First-principles data

Formula  Symmetry  System  Functional  Remark  Result
amorphous In-Ga-Zn oxide (In:Ga:Zn = 4:2:3)  -  O atom (neighbours Ga at 1.83 Å (which has 4 O), In at 2.11 Å (5 O), In at 2.14 Å (5 O)), defect-free, quenched sample 2  r2SCAN ΔSCF  not checked against measurements; a learned potential made the glass  core-electron binding energy shift ΔCEBE of O 1s from the O mean in the defect-free film -0.27 eV
wurtzite gallium nitride  -  B-O pair (BGa–ON), charge +1, atom: O with 3 Ga at 1.92 to 1.93 Å, part of the defect  r2SCAN ΔSCF  such values missed their lab check  O 1s core-level shift with respect to O_N in the +1 charge state -0.86 eV; initial-state component of the O 1s XPS chemical shift, referenced to oxygen substituting for nitrogen in the +1 charge state -1.04 eV; final-state relaxation contribution to the O 1s BE shift (reference: O on the N sublattice at charge +1) 0.18 eV
H–Si(100)(2×1) with one Si–H bond per dimer atom  -  O atom (in C2HF3O2; bonded to C, and to Si of the surface) of reacted CF3COOH (inserted into a surface Si-Si bond), areal coverage of 0.85 per square nanometer  r2SCAN ΔSCF on r2SCAN+rVV10 geometries  not checked against measurements; other products may be lower  chemical shift ΔE$_{b}$ of the oxygen 1s binding energy relative to oxygen bonded to carbon in CF$_{3}$COOH vapour -2.69 eV; initial-state contribution to the oxygen 1s chemical shift from oxygen bonded to carbon in CF$_{3}$COOH vapour -0.09 eV; O 1s BE shift due to final-state effects, referenced to O bound to C in CF$_{3}$COOH vapor -2.60 eV
Al$_{2}$O$_{3}$/GaN(0001) interface  -  O atom (bonded to 3 Al at 1.84 to 1.90 Å; 4.2 Å from the defect's centre; 5.3 Å into the amorphous Al2O3 from the interface at the N face (000-1) of GaN) at an O vacancy (charge +2; 4.8 Å into the amorphous Al2O3 from the interface at the Ga face (0001) of GaN) in a stack  PBEsol ΔSCF on HSE06 geometries  atoms' shifts narrowly missed their lab check; one small model of the interface; the glass has partly ordered; includes a wider rearrangement of the stack  O 1s core-level shift relative to the same atom in the defect-free structure 1.00 eV; O 1s chemical shift due to initial-state effects, relative to the same atom in the defect-free system 0.98 eV; core-hole screening contribution to the O 1s shift with respect to the same atom in the absence of the defect 0.02 eV
TiN(111)/orthorhombic Hf$_{0.5}$Zr$_{0.5}$O$_{2}$/TiN(111) stack with 5.6 additional O atoms per nm²  -  O atom (bonded to 2 Zr at 2.03 to 2.09 Å and 1 Hf at 2.05 Å; 3.8 Å into the orthorhombic Hf0.5Zr0.5O2 from the electrode's outer plane that the polarization points away from) in a stack  LAK ΔSCF on r2SCAN geometries  atoms' shifts narrowly missed their lab check; one small model of the interface; the oxide has a head-to-head domain wall; the shift's zero is unsure by a few tenths of an eV  O 1s photoelectron peak shift in binding energy, zeroed at the mean line 3 to 5.5 Å into the orthorhombic Hf$_{0.5}$Zr$_{0.5}$O$_{2}$ from the metal -0.50 eV
Si(001)/SiO$_{2}$/HfO$_{2}$ stack  -  O atom (bonded to 1 Si at 1.66 Å and 1 Hf at 1.99 Å with an angle of 130°; 2.7 Å from the defect's centre; 2.6 Å into the amorphous SiO2 from the SiO2/HfO2 interface nearest the channel's lower face) at an O vacancy (charge 0; 2.2 Å into the amorphous SiO2 from the Si/SiO2 interface at the channel's lower face) in a stack  HSE06 ΔSCF  atoms' shifts narrowly missed their lab check; one small model of the interface  ΔE$_{B}$(O 1s) relative to the average inside the defect-free amorphous SiO$_{2}$ on the upper channel surface -1.61 eV
amorphous SiO2 with 4.1 OH per nm²  -  O atom (bonded to C and Hf; one of 3 alike) of intact adsorbed Hf(OMe)4, coverage 0.69 per nm²  PBEsol ΔSCF on r2SCAN+rVV10 geometries  not checked against measurements; one small patch, and a learned potential made the glass; the surface is metastable, as it has a lower form  change in oxygen 1s binding energy from that of oxygen bonded to carbon and hafnium in hafnium(IV) methoxide vapour -0.15 eV
C-type yttrium oxide  -  vacancy on the O sublattice (VO), charge +2, atom: O with 4 Y at 2.17 to 2.50 Å, 2.9 Å from the defect  r2SCAN ΔSCF  such values missed their lab check  E$_{B}$(O 1s) − E$_{B}$(O 1s, perfect crystal) 0.74 eV; O 1s initial-state CLS vs. defect-free bulk 0.85 eV; final-state term of the O 1s CLS (referenced to the defect-free bulk) -0.11 eV
a-InGaZnO$_{4}$ (cooling rate 3 K/ps)  -  O atom (neighbours Zn at 1.94 Å (which has 4 O), Zn at 1.97 Å (4 O), Zn at 2.04 Å (4 O), In at 2.08 Å (5 O); 2.96 Å from the defect) at an O vacancy holding one H (charge +1; as H on metal; the missing O was bonded to 3 In; nearest metals In at 2.1 Å, In at 2.1 Å, In at 2.2 Å, Zn at 2.9 Å and Ga at 3.4 Å)  LAK ΔSCF on r2SCAN geometries  not checked against measurements; a learned potential made the glass; without the cell's charged background, about 0.2 eV higher per unit of positive charge  core-electron binding energy shift ΔCEBE of O 1s from the O mean in the defect-free film -0.09 eV
hydroxylated monoclinic HfO$_{2}$(-111) surface (2.3 terminal OH/nm², 2.3 bridging OH/nm²)  -  O atom (in C2H7OSi; bonded to H and Si, and to Hf of the surface) of the adsorbed product of the step O-SiMe2(NMe2)* + H2O → O-SiMe2(OH)* + HNMe2 (earlier: SiMe2(NMe2)2 binds at O-H and loses NMe2 as HNMe2), areal coverage of 0.76 per square nanometer  PBEsol ΔSCF on r2SCAN+rVV10 geometries  not checked against measurements; the product may have lower forms  XPS chemical shift of O 1s vs. O bonded to 2 H in H$_{2}$O(g) -1.71 eV
orthorhombic Hf0.5Zr0.5O2(100) on amorphous SiO2  -  O atom (bonded to 2 Zr at 2.06 to 2.23 Å and 2 Hf at 2.26 to 2.35 Å; 2.2 Å from the defect's centre; 2.4 Å into the orthorhombic Hf0.5Zr0.5O2 from the interface) at an O vacancy (charge +1; spin moment 1 μB; 3.0 Å into the orthorhombic Hf0.5Zr0.5O2 from the interface) in a stack  HSE06 ΔSCF  atoms' shifts narrowly missed their lab check; one small model of the interface; the alloy is an ordered stand-in; the mean of any spin-split line  core-level O 1s binding-energy shift (relative to the mean line inside the orthorhombic Hf0.5Zr0.5O2 without the defect) 0.40 eV
Mo(110)-(2×1)-O (θ = 1/2, 3-fold hollow sites)  -  O atom (bonded to C) of intact adsorbed CO, areal coverage of 0.89 per square nanometer  RPBE ΔSCF on r2SCAN+rVV10 geometries  not checked against measurements  ΔE$_{B}$(O 1s) relative to C-bonded O in CO gas with the surface's pre-adsorption work function added -6.31 eV
bilayer of a-Al$_{2}$O$_{3}$ on top of a-InGaZn$_{4}$O$_{7}$  -  O atom (bonded to 3 Al at 1.76 to 1.80 Å; 1.9 Å into the amorphous Al2O3 from the interface) in a stack  r2SCAN ΔSCF on HSE06 geometries  atoms' shifts narrowly missed their lab check; one small model of the interface; includes this model's interface dipole  O 1s BE shift (reference: mean peak position inside the amorphous InGaZn$_{4}$O$_{7}$ film) 1.38 eV
amorphous HfO2 on amorphous Al2O3  -  O atom (bonded to 3 Hf at 2.03 to 2.12 Å; 2.8 Å from the defect's centre; 5.8 Å into the amorphous HfO2 from the interface) at interstitial H (charge -1; 4.2 Å into the amorphous HfO2 from the interface) in a stack  HSE06 ΔSCF  atoms' shifts narrowly missed their lab check; one small model of the interface; includes a wider rearrangement of the stack  O 1s core-electron binding energy shift (ΔCEBE), zeroed at the interior average of the amorphous HfO$_{2}$ film without the defect -0.28 eV
α-Al2O3  R-3c  Sb on Al's site, charge -2, atom: O with 3 Al at 1.81 to 1.91 Å, 1 Sb at 2.10 Å and 1 O at 2.30 Å, 2.1 Å from the defect  PBEsol ΔSCF on r2SCAN geometries  such values missed their lab check  E$_{B}$(O 1s) − E$_{B}$(O 1s, perfect crystal) -1.38 eV
amorphous In-Zn oxide (In:Zn = 1:3)  -  O atom (neighbours Zn at 2.04 Å (which has 4 O), In at 2.15 Å (5 O), In at 2.18 Å (5 O), In at 2.26 Å (6 O)), defect-free, quenched sample 4  HSE06 ΔSCF on r2SCAN geometries  not checked against measurements; a learned potential made the glass  core-electron binding energy shift ΔCEBE of O 1s from the O mean in the defect-free film 0.62 eV